Formula; Space group; Method; Remark; Calculated band gap [eV]
C12S2Cl10; #15; HSE06 hybrid DFT; -; 3.52
BaCoPO4F; #19; r2SCAN+U; -; 3.63
Cu4Se3S; Pmn21; HSE06 hybrid DFT; -; 0.00
MnPbTeO6; #149; r2SCAN+U; -; 1.75
Ca2Mg15In2; R-3m; r2SCAN meta-GGA; -; 0.00
BaBiVO5; P-1; HSE06 hybrid DFT; -; 4.15
Cu5F8; #12; HSE06 hybrid DFT; -; 0.00
LaBaSe2; #194; HSE06 hybrid DFT; -; 0.00
Sn2LiSeS3; #166; HSE06 hybrid DFT; -; 0.00
Cr2MnTl3S6; #12; HSE06 hybrid DFT; -; 0.00
Cs3B6H12S4Br; P63mc; HSE06 hybrid DFT; -; 6.02
RuMnSr2O6; #87; HSE06 hybrid DFT; -; 0.70
CrRbF5; #26; HSE06 hybrid DFT; -; 3.39
NpHgNaCl6; #149; HSE06 hybrid DFT; -; 0.73
CsGeI2Br; #8; HSE06 hybrid DFT; -; 1.12
CaRhO3; P6322; HSE06 hybrid DFT; -; 0.00
NiPrP; #194; HSE06 hybrid DFT; 4f levels left out; 0.00
Mg2Ba2As3; #12; HSE06 hybrid DFT; -; 0.89
BaYF6; P-1; HSE06 hybrid DFT; -; 2.70
Rb3CuHg2F9; C2/m; HSE06 hybrid DFT; -; 2.61
Y2Te4SO14; #2; HSE06 hybrid DFT; -; 4.92
Sr2Sb2O5; #62; HSE06 hybrid DFT; -; 3.09
cesium hexabromouranate(V); #166; HSE06 hybrid DFT; -; 2.58
Ni5GeTe2; #139; HSE06 hybrid DFT; -; 0.00